Computed values

formula; symmetry; system; functional; remark; ionisation energy [eV]
InGa2Al2P5; Cm; (010) surface, 3.9 Å film; r2SCAN; -; 5.98
monoclinic iridium diphosphide; P2_1/c, monoclinic; (010) slab, 11.6 Å thick; HISS; -; 5.63
orthorhombic N3WY; Pmc2_1, orthorhombic; (010) slab, 11.8 Å thick; r2SCAN; -; 5.18
monoclinic Br2CdI2Pb; C2/m, monoclinic; 2D sheet, 4-layer slab; r²SCAN+D3(BJ); -; 6.67
orthorhombic Sb2Sr2Zn; Cmc2_1, orthorhombic; (100) slab, 6.9 Å thick; r2SCAN; -; 3.86
CaBi2F8; I4/mmm; (100) surface, 8.4 Å film; HSE06; -; 9.28
monoclinic Pb4Se2SnTe3; Cm, monoclinic; (010) slab, 4.4 Å thick; PBEsol; -; 4.68
rhombohedral BiCsSTe; R3m, rhombohedral; (11-20) slab, 8.7 Å thick; sX-LDA; -; 4.51
rhombohedral ordered Cd0.8Zn0.2S0.2Te0.8; R3m, rhombohedral; (11-20) slab, 4.4 Å thick; vdW-DF2; -; 5.73
monoclinic SnTe5; P2/m, monoclinic; (100) slab, 5.5 Å thick; r²SCAN+D3(BJ)-ATM; -; 5.67
ordered W0.25Mo0.75SeTe; -; neutral Mo-on-Se antisite (MoSe) (site 3 of 4) in a sheet, 72 atoms per supercell; HSE06; doubtful; 5.43
orthorhombic AsBa2BiHg; Cmc2_1, orthorhombic; (100) slab, 9.5 Å thick; HSE06; -; 3.50
rhombohedral BiKTe2; R-3m, rhombohedral; (11-20) slab, 4.5 Å thick; HSE06; -; 4.87
trigonal CaCdCs2I6; P-3m1, trigonal; (10-10) slab, 7.1 Å thick; HSE06; -; 6.13
monoclinic Pb6S2SeTe3; C2/m, monoclinic; (010) slab, 13.2 Å thick; PBEsol; -; 4.70
Ca2Ni3O8; C2/m; (110) surface, 10.0 Å film; HSEsol; -; 6.50